Calculated properties

[r2SCAN meta-GGA] Sc4Nb2Ga3N3 (C2/c): formation energy from the elements = -1.2 eV atom⁻¹